Simulation summary

HISS run on orthorhombic V-Rh-Pt compound V2RhPt3 (110) in No. 25, thickness t = 4.4 Å finished: work function Φ = 5.02 eV